Computed values

Crystal & System & Functional & Remark & Result \\
\hline
NH3* → NH2* + H* on Ru(0001) with 3.1 Me-amd per nm² & 1.59 nm² cell, Me-amd: N,N'-dimethylacetamidinate & RPBE//rev-vdW-DF2 & - & activation barrier for the back reaction starting from separately adsorbed products 1.61 eV; E_TS − E(gas-phase reactant) 1.51 eV \\
reaction Co(CH3CH(CH3)NCHCNCH(CH3)CH3)* → Co* + CH3CH(CH3)NCHCNCH(CH3)CH3* on Co/Si-terminated CoSi(100) precovered with 12.8 Si per nm² & 1.56 nm² cell & rev-vdW-DF2 & this method missed its lab check on clean surfaces' barriers; the surface itself rearranges; the layer rearranges into a higher form than its reference, and a lower one may exist; the path may rise further; only an estimate, as no saddle converged & activation barrier for the back reaction starting from separately adsorbed products 1.23 eV \\